## Ba2MgAu6Al (R-3m)
r²SCAN results
density of states at the Fermi level with spin-orbit coupling: 0.43 per eV per atom

## ScPt5Ge (P4/mmm)
r²SCAN results
V/N: 16 Å³/atom

## FePt3 (P63/mmc)
r²SCAN results
Vzz at the Fe nucleus: -1.34 ×10²¹ V/m²
EFG asymmetry parameter η at the Fe site: 0.00

## Ba2Cr3As2O2 (I4/mmm)
r²SCAN results
d ln M/d ln V: 0.36
bulk modulus: 70.5 GPa

## BaIn2Te4 (P4/nbm)
r2SCAN+rVV10 shifted to the HSE06 gap results
long-wavelength refractive index: 2.77
high-frequency relative permittivity: 7.69
refractive index at a wavelength of 589 nm: 3.21
Δn (long-wavelength limit): 0.276
birefringence at a wavelength of 589 nm: 0.389
absorption threshold for vertical transitions at α = 1 μm⁻¹: 2.40 eV

## Zr2IrCu (Fm-3m)
r²SCAN results
real part of the dielectric constant at a wavelength of 633 nm: -5.4
Im(ε) at 633 nm: 9.5

## Mn2Ir5GeB2 (P4/mbm)
r²SCAN results
average QTAIM charge of Mn: 1.08 e
average QTAIM charge of Ir: -0.62 e
average QTAIM charge of Ge: 0.60 e
average QTAIM charge of B: 0.17 e

## Ba2InSb2 (Cmc21)
HSE06 results
theoretical electronic band gap: 0.0 eV

## Sc3Ru2Ge (P4/mmm)
r²SCAN results
imaginary part of the interband dielectric function at 3 eV: 15
imaginary part of the interband dielectric function at 5 eV: 11

## LaGaN (R-3m)
r²SCAN results
imaginary part of the interband dielectric function at 0.5 eV: 9.5
imaginary part of the interband dielectric function at 0.75 eV: 6.7
imaginary part of the interband dielectric function at 1 eV: 6.4
imaginary part of the interband dielectric function at 1.25 eV: 6.9
imaginary part of the interband dielectric function at 1.5 eV: 6.6
imaginary part of the interband dielectric function at 2 eV: 8.4

## RbNbO3 (P-1)
r²SCAN results
elastic tensor component C45: -2.0 GPa
elastic tensor component C46: -7.0 GPa
elastic tensor component C56: -0.5 GPa

## V3CAs (Cmcm)
r²SCAN results
imaginary part of the interband dielectric function at 0.5 eV: 63
imaginary part of the interband dielectric function at 0.75 eV: 59
imaginary part of the interband dielectric function at 1 eV: 46
imaginary part of the interband dielectric function at 1.25 eV: 29
imaginary part of the interband dielectric function at 1.5 eV: 30
imaginary part of the interband dielectric function at 2 eV: 24